Relaxed structures from a DFT study of CHNH2 adsorbed on Al/Cu-terminated η2-CuAl(001) (axes b < c < a)

They can include metastable forms and reference structures, such as a clean host or a free molecule. Learned potentials proposed many of the starting structures, and made any amorphous part.

A slab (Al60CCu55H3N), relaxed in rev-vdW-DF2 with the first 80 atoms held:
120
Lattice="11.861 0 0 -5.7262 10.3872 0 0 0 27.5" pbc="T T F"
Al 3.222 1.439 6
Cu 5.719 1.651 6.026
Al -0.295 3.516 6
Cu 2.202 3.728 6.026
Al 8.048 5.594 6
Cu -1.315 5.806 6.026
Al 4.531 7.671 6
Cu 7.028 7.883 6.026
Al 1.013 9.749 6
Cu 3.511 9.961 6.026
Al 8.217 1.863 6.053
Al 4.699 3.94 6.053
Al 1.182 6.018 6.053
Al -2.335 8.095 6.053
Al 6.008 10.173 6.053
Cu 1.074 1.818 7.314
Cu 9.417 3.895 7.314
Cu 5.9 5.973 7.314
Cu 2.382 8.05 7.314
Cu -1.135 10.128 7.314
Cu 10.333 1.429 7.399
Cu 6.815 3.507 7.399
Cu 3.298 5.584 7.399
Cu -0.219 7.662 7.399
Cu -3.737 9.739 7.399
Al 5.745 1.694 8.638
Al 2.228 3.772 8.638
Al -1.29 5.849 8.638
Al 7.054 7.926 8.638
Al 3.536 10.004 8.638
Al 2.954 0.985 8.86
Al -0.563 3.063 8.86
Al 7.78 5.14 8.86
Al 4.263 7.217 8.86
Al 0.745 9.295 8.86
Al 0.163 0.276 9.083
Al 8.507 2.353 9.083
Al 4.989 4.431 9.083
Al 1.472 6.508 9.083
Al -2.046 8.586 9.083
Cu 7.436 0.541 10.321
Cu 3.919 2.618 10.321
Cu 0.401 4.696 10.321
Cu -3.116 6.773 10.321
Cu 5.227 8.851 10.321
Cu 4.834 0.152 10.406
Cu 1.317 2.229 10.406
Cu -2.201 4.307 10.406
Cu 6.143 6.384 10.406
Cu 2.625 8.462 10.406
Al 9.552 0.107 11.668
Cu 0.189 0.319 11.694
Al 2.686 0.531 11.72
Al 6.035 2.185 11.668
Cu 8.532 2.397 11.694
Al -0.832 2.608 11.72
Al 2.517 4.262 11.668
Cu 5.015 4.474 11.694
Al 7.512 4.686 11.72
Al -1 6.34 11.668
Cu 1.497 6.551 11.694
Al 3.995 6.763 11.72
Al -4.518 8.417 11.668
Cu -2.02 8.629 11.694
Al 0.477 8.841 11.72
Cu 7.404 0.486 12.982
Cu 3.886 2.564 12.982
Cu 0.369 4.641 12.982
Cu -3.148 6.718 12.982
Cu 5.195 8.796 12.982
Cu 4.802 0.097 13.067
Cu 1.284 2.175 13.067
Cu -2.233 4.252 13.067
Cu 6.111 6.33 13.067
Cu 2.593 8.407 13.067
Al 0.214 0.362 14.305
Al 8.557 2.44 14.305
Al 5.04 4.517 14.305
Al 1.523 6.595 14.305
Al -1.995 8.672 14.305
Al 5.802 1.765 14.535
Al 2.26 3.831 14.523
Al -1.254 5.937 14.534
Al 3.501 10.095 14.538
Al 4.243 7.199 14.64
Al 7.108 7.89 14.618
Al 2.994 1.048 14.725
Al -0.537 3.108 14.754
Al 7.857 5.174 14.787
Al 0.743 9.363 14.773
Cu 5.398 9.197 15.828
Cu 3.203 5.416 16.047
Cu -3.804 9.635 15.955
Cu 10.295 1.26 16.063
Cu 6.737 3.382 16.091
Cu -0.291 7.524 16.093
Cu 4.178 3.047 16.17
Cu 0.649 5.116 16.185
Cu 7.753 0.982 16.273
Cu -2.911 7.3 16.343
Al 8.936 3.086 17.115
Al 5.419 5.187 17.124
Al 1.947 7.244 17.113
Cu 4.376 7.335 17.079
Al -1.608 9.311 17.127
Cu 3.038 1.111 17.221
Al 5.525 1.297 17.302
Cu -0.481 3.16 17.267
Al 1.946 3.278 17.251
Cu 7.827 5.392 17.302
Al -1.535 5.465 17.301
Cu 0.926 9.45 17.288
Al 0.516 0.716 17.45
Al 3.524 9.65 17.471
Al 6.724 8.048 17.647
C 6.195 9.688 18.847
N 4.699 9.775 19.168
H 10.243 0.267 19.672
H 4.413 9.014 19.802
H -5.103 9.783 19.794

A slab (Al60CCu55H3N), relaxed in rev-vdW-DF2 with the first 80 atoms held:
120
Lattice="11.861 0 0 -5.7262 10.3872 0 0 0 27.5" pbc="T T F"
Al 3.222 1.439 6
Cu 5.719 1.651 6.026
Al -0.295 3.516 6
Cu 2.202 3.728 6.026
Al 8.048 5.594 6
Cu -1.315 5.806 6.026
Al 4.531 7.671 6
Cu 7.028 7.883 6.026
Al 1.013 9.749 6
Cu 3.511 9.961 6.026
Al 8.217 1.863 6.053
Al 4.699 3.94 6.053
Al 1.182 6.018 6.053
Al -2.335 8.095 6.053
Al 6.008 10.173 6.053
Cu 1.074 1.818 7.314
Cu 9.417 3.895 7.314
Cu 5.9 5.973 7.314
Cu 2.382 8.05 7.314
Cu -1.135 10.128 7.314
Cu 10.333 1.429 7.399
Cu 6.815 3.507 7.399
Cu 3.298 5.584 7.399
Cu -0.219 7.662 7.399
Cu -3.737 9.739 7.399
Al 5.745 1.694 8.638
Al 2.228 3.772 8.638
Al -1.29 5.849 8.638
Al 7.054 7.926 8.638
Al 3.536 10.004 8.638
Al 2.954 0.985 8.86
Al -0.563 3.063 8.86
Al 7.78 5.14 8.86
Al 4.263 7.217 8.86
Al 0.745 9.295 8.86
Al 0.163 0.276 9.083
Al 8.507 2.353 9.083
Al 4.989 4.431 9.083
Al 1.472 6.508 9.083
Al -2.046 8.586 9.083
Cu 7.436 0.541 10.321
Cu 3.919 2.618 10.321
Cu 0.401 4.696 10.321
Cu -3.116 6.773 10.321
Cu 5.227 8.851 10.321
Cu 4.834 0.152 10.406
Cu 1.317 2.229 10.406
Cu -2.201 4.307 10.406
Cu 6.143 6.384 10.406
Cu 2.625 8.462 10.406
Al 9.552 0.107 11.668
Cu 0.189 0.319 11.694
Al 2.686 0.531 11.72
Al 6.035 2.185 11.668
Cu 8.532 2.397 11.694
Al -0.832 2.608 11.72
Al 2.517 4.262 11.668
Cu 5.015 4.474 11.694
Al 7.512 4.686 11.72
Al -1 6.34 11.668
Cu 1.497 6.551 11.694
Al 3.995 6.763 11.72
Al -4.518 8.417 11.668
Cu -2.02 8.629 11.694
Al 0.477 8.841 11.72
Cu 7.404 0.486 12.982
Cu 3.886 2.564 12.982
Cu 0.369 4.641 12.982
Cu -3.148 6.718 12.982
Cu 5.195 8.796 12.982
Cu 4.802 0.097 13.067
Cu 1.284 2.175 13.067
Cu -2.233 4.252 13.067
Cu 6.111 6.33 13.067
Cu 2.593 8.407 13.067
Al 0.214 0.362 14.305
Al 8.557 2.44 14.305
Al 5.04 4.517 14.305
Al 1.523 6.595 14.305
Al -1.995 8.672 14.305
Al 5.809 1.773 14.495
Al -1.244 5.906 14.533
Al 7.095 8.008 14.532
Al 3.586 10.063 14.535
Al 2.236 3.794 14.598
Al -0.58 3.091 14.681
Al 3.009 1.03 14.797
Al 7.807 5.196 14.755
Al 4.299 7.264 14.776
Al 0.771 9.357 14.755
Cu 10.265 1.27 16.083
Cu 4.171 3.061 16.12
Cu 6.739 3.37 16.07
Cu 3.215 5.427 16.118
Cu -0.303 7.535 16.058
Cu -3.842 9.622 16.09
Cu 7.7 0.973 16.153
Cu 0.681 5.159 16.192
Cu -2.857 7.205 16.16
Cu 5.496 9.3 16.209
Al 8.951 3.079 17.086
Cu -0.462 3.226 17.113
Al 5.415 5.134 17.142
Al 1.895 7.244 17.122
Al -1.632 9.3 17.119
Al 0.553 0.959 17.34
Cu 3.1 1.128 17.3
Al 5.537 1.33 17.27
Cu 7.876 5.299 17.268
Al -1.505 5.46 17.304
Cu 4.36 7.377 17.278
Al 6.837 7.549 17.314
Cu 0.834 9.462 17.261
Al 3.311 9.631 17.319
Al 2 3.45 17.488
C 2.249 2.061 18.889
N 1.03 1.25 19.281
H 2.955 2.159 19.725
H 1.311 0.397 19.781
H 0.363 1.76 19.876

A slab (Al60CCu55H3N), relaxed in rev-vdW-DF2 with the first 80 atoms held:
120
Lattice="11.861 0 0 -5.7262 10.3872 0 0 0 27.5" pbc="T T F"
Al 3.222 1.439 6
Cu 5.719 1.651 6.026
Al -0.295 3.516 6
Cu 2.202 3.728 6.026
Al 8.048 5.594 6
Cu -1.315 5.806 6.026
Al 4.531 7.671 6
Cu 7.028 7.883 6.026
Al 1.013 9.749 6
Cu 3.511 9.961 6.026
Al 8.217 1.863 6.053
Al 4.699 3.94 6.053
Al 1.182 6.018 6.053
Al -2.335 8.095 6.053
Al 6.008 10.173 6.053
Cu 1.074 1.818 7.314
Cu 9.417 3.895 7.314
Cu 5.9 5.973 7.314
Cu 2.382 8.05 7.314
Cu -1.135 10.128 7.314
Cu 10.333 1.429 7.399
Cu 6.815 3.507 7.399
Cu 3.298 5.584 7.399
Cu -0.219 7.662 7.399
Cu -3.737 9.739 7.399
Al 5.745 1.694 8.638
Al 2.228 3.772 8.638
Al -1.29 5.849 8.638
Al 7.054 7.926 8.638
Al 3.536 10.004 8.638
Al 2.954 0.985 8.86
Al -0.563 3.063 8.86
Al 7.78 5.14 8.86
Al 4.263 7.217 8.86
Al 0.745 9.295 8.86
Al 0.163 0.276 9.083
Al 8.507 2.353 9.083
Al 4.989 4.431 9.083
Al 1.472 6.508 9.083
Al -2.046 8.586 9.083
Cu 7.436 0.541 10.321
Cu 3.919 2.618 10.321
Cu 0.401 4.696 10.321
Cu -3.116 6.773 10.321
Cu 5.227 8.851 10.321
Cu 4.834 0.152 10.406
Cu 1.317 2.229 10.406
Cu -2.201 4.307 10.406
Cu 6.143 6.384 10.406
Cu 2.625 8.462 10.406
Al 9.552 0.107 11.668
Cu 0.189 0.319 11.694
Al 2.686 0.531 11.72
Al 6.035 2.185 11.668
Cu 8.532 2.397 11.694
Al -0.832 2.608 11.72
Al 2.517 4.262 11.668
Cu 5.015 4.474 11.694
Al 7.512 4.686 11.72
Al -1 6.34 11.668
Cu 1.497 6.551 11.694
Al 3.995 6.763 11.72
Al -4.518 8.417 11.668
Cu -2.02 8.629 11.694
Al 0.477 8.841 11.72
Cu 7.404 0.486 12.982
Cu 3.886 2.564 12.982
Cu 0.369 4.641 12.982
Cu -3.148 6.718 12.982
Cu 5.195 8.796 12.982
Cu 4.802 0.097 13.067
Cu 1.284 2.175 13.067
Cu -2.233 4.252 13.067
Cu 6.111 6.33 13.067
Cu 2.593 8.407 13.067
Al 0.214 0.362 14.305
Al 8.557 2.44 14.305
Al 5.04 4.517 14.305
Al 1.523 6.595 14.305
Al -1.995 8.672 14.305
Al 2.252 3.856 14.52
Al 7.113 7.984 14.52
Al 3.625 10.07 14.466
Al 5.726 1.718 14.575
Al -1.248 5.914 14.554
Al 2.928 1.041 14.737
Al -0.541 3.109 14.766
Al 7.809 5.189 14.757
Al 4.289 7.265 14.752
Al 0.799 9.321 14.822
Cu 7.668 0.903 15.911
Cu 6.743 3.337 16.032
Cu 10.221 1.27 16.085
Cu 4.138 3.066 16.146
Cu 3.191 5.453 16.074
Cu -0.29 7.536 16.119
Cu 5.524 9.245 16.14
Cu -3.797 9.571 16.072
Cu 0.629 5.121 16.213
Cu -2.834 7.181 16.213
Al 0.576 0.953 17.112
Al 5.399 5.101 17.116
Al -1.554 9.364 17.114
Cu 3.042 1.133 17.241
Al 1.886 7.25 17.151
Al 3.355 9.591 17.183
Cu -0.543 3.154 17.282
Al 1.961 3.353 17.295
Cu 7.858 5.205 17.267
Al -1.586 5.341 17.298
Cu 4.368 7.343 17.254
Al 6.839 7.482 17.288
Al 8.749 2.786 17.42
Al 5.479 1.483 17.478
Cu 0.958 9.59 17.486
C 6.767 0.885 18.813
N 7.993 1.759 19.046
H 8.758 1.221 19.48
H 7.732 2.473 19.742
H 6.415 0.504 19.785
